Calculated properties

crystal, space group, system, theory, remark, result
Ba₂TaAs₃, -, "(100) surface slab, slab thickness of about 13 Å, surface indexed in the ordered cell", optPBE-vdW, -, computed E_g 0.00 eV
Bi₂Se₃O₁₀, C2/c, "indium dopant on a selenium site (4-fold site), sublattice concentration 1/6", DFT-HSE06, doubtful: it includes the strain energy of another functional's geometry, substitution energy 1.82 eV
VW, Fd-3m, "neutral vanadium-on-tungsten antisite, periodic cell with 32 atoms", r2SCAN+SOC, -, "near-Fermi-level density of states (DOS, window half-width ≈ 0.4 eV) 1.023 states/eV per atom"
CaAl2O4, P21/m, "(010) surface, 7.5 Å film", rigid-ion Morse (force field), -, surface formation energy 1.60 J/m²
Co₂P₂O₇, P2₁/c, "(010) slab, 4.8 Å thick", HISS, not the ground state, computed E_g 5.61 eV
Mo5Ir4Rh, P4/mmm, "W substituting for Mo (site 2 of 3), 20% W", HSE03, -, "near-Fermi-level density of states (DOS, window half-width ≈ 0.4 eV) 0.419 states/eV per atom"
In2Te3, R-3c, "(0001) surface, 13.3 Å film", DFT-HSE06, doubtful: it includes the strain energy of another functional's geometry, surface formation energy 0.05 J/m²
MnPd₄Cu₄, I4/mmm, -, DFT-PBEsol, -, transverse elastic wave velocity in the polycrystal 2.502 km s⁻¹; Debye temperature (elastic) 355.1 K
NaHS, R3m, "phosphorus dopant on a sulfur site, sublattice concentration 1/12", DFT-r2SCAN, -, substitution energy 2.92 eV
Mg₃Zn₃S₅Se, Cm, "(010) slab, 11.8 Å thick", HSE12, -, electron affinity 2.91 eV
Mn₂Al₃Cd₉, C2, -, DFT-r2SCAN, -, volume 20.2 Å3/atom
NiAl₂O₄, Fd-3m, "zinc dopant on an aluminum site, sublattice concentration 1/16", DFT-r2SCAN, "doubtful: the cells may be in different spin or electronic states, so their differences needn't come from the stated change", substitution energy 0.92 eV
Ba₂Sr₄MgIn, P4mm, -, HISS+SOC, doubtful: it includes the strain energy of another functional's geometry, "energy of mixing ΔE_mix (reference states: BaSr₂Mg and BaSr₂In, both in space group P4mm) -7.766 meV per atom"
TaW₇, Pm-3, "zirconium dopant on a tantalum site, sublattice concentration 1/8", DFT-HSE06, doubtful, "near-Fermi-level density of states (DOS, window half-width ≈ 0.4 eV) 0.421 states/eV per atom"
TbTiSi, P4/nmm, -, DFT-PBEsol, -, total magnetic moment per atom 2.05 Bohr magnetons per atom
NiCu₂In, P4/mmm, "cadmium dopant on an indium site, sublattice concentration 1/8", DFT-HSE06, -, substitution energy 0.42 eV